crystal, space group, case, method, result
Sb3Ga3N5As, "P3m1, #156", -0.5% equibiaxial strain in (0001), r²SCAN+rVV10, DOS near EF (about ±0.4 eV) 0.206 states/eV per atom
Mg-Y-Lu-Co compound Mg3Y2Lu2Co2, "C2/m, #12", "42% unlike-species pairs, C2/m ordering", r²SCAN, DOS near EF (about ±0.4 eV) 0.820 states/eV per atom; E − E(P2/m ordering) -8.240 meV/atom
Cu3AsTe4, "Pmn2_1, #31", -0.75% equibiaxial strain in (001), GGA-PBEsol, DOS near EF (about ±0.4 eV) 0.432 states/eV per atom; energy relative to the unstrained structure 1.052 meV/atom; mean in-plane stress σ∥ (positive = tensile) -0.795 GPa
Nb-Pb compound Nb10Pb7, "P-31m, #162", -, GGA-PBEsol, DOS near EF (about ±0.4 eV) 0.662 states/eV per atom; GH 45.75 GPa; Young's modulus E in the Hill approximation 121.3 GPa; c11 191.1 GPa; c12 107.9 GPa; c13 85.65 GPa
Hf-Ti-Rh-In compound Hf5TiRh8In2, "P2/m, #10", +2.4% equibiaxial strain in (100), r²SCAN, DOS near EF (about ±0.4 eV) 0.617 states/eV per atom; energy relative to the unstrained structure 14.11 meV/atom; mean in-plane stress σ∥ (positive = tensile) 5.380 GPa
Ba-La-Co-Ru compound Ba3La6CoRu2, "P-31m, #162", -, r²SCAN, DOS near EF (about ±0.4 eV) 0.986 states/eV per atom
Ti8C2N3, "C2/m, #12", +1.5% equibiaxial strain in (001), SCAN, DOS near EF (about ±0.4 eV) 0.521 states/eV per atom
HfZr4Se5Te5, "P3m1, #156", -, vdW-DF3-opt1, DOS near EF (about ±0.4 eV) 0.281 states/eV per atom